Computed values

B at the N position in Al7InN8 (#8) (ordered alloy, Wyckoff position 2a, coordinated by 4 Al at an average distance of 1.94 Å) was studied in HSE, where its distance from the B atom to its nearest neighbour, Al (charge -1) equals 2.03 Å, its displacement of the B atom from the lattice site (charge -1) equals 0.04 Å, its distance from the B atom to its nearest neighbour, Al (charge -2) equals 1.99 Å and its displacement of the B atom from the lattice site (charge -2) equals 0.07 Å.